DFT results

- Sc2Fe4SiGeC2 in Amm2: vdW-DF3-opt1 volume 12 Å³ per atom
- Ni4ZrTi2Si4 in Immm, #71: PET-OMat-S (machine-learned potential) volume 13 Å³ per atom
- Pt5S4 in P21/c: PET-MAD-S 1.6 (machine-learned potential) volume 17 Å³ per atom
- Pt3Pd5W in Imm2, #44: DFT-PBEsol volume 15 Å³ per atom
- ordered Ta0.25Nb0.75Zn3 in P-6m2, #187: hybrid DFT (HSE06) volume 16 Å³ per atom
- Al3Co2Fe in P4/mmm, #123: DFT (r2SCAN) volume 11 Å³ per atom
- InSc2S in R-3m, #166: r2SCAN+D3(BJ) volume 20 Å³ per atom
- NiHf6Se2 in P-62m, #189: DFT-PBEsol volume 18 Å³ per atom